Calculated properties

[TASK] interstitial oxygen near the interfaces of SiO2 with the two polar faces of 4H-SiC (model 3), 0.7 Å into the amorphous SiO2 from interface 1, the Si face, (0001), of 4H-SiC against SiO2, bonded to 1 C + 1 Si at charge +2, bonded to 2 Si at charge -2 (remark: one site in one model; one charge is only metastable; a charge may be bound only by the small cell; the same calculation in HSE06 missed its lab check): thermodynamic charge-state transition energy (0/-1) measured from the valence band top of 4H-SiC = 3.34 eV, thermodynamic charge-state transition energy (-1/-2) measured from the valence band top of 4H-SiC = 3.21 eV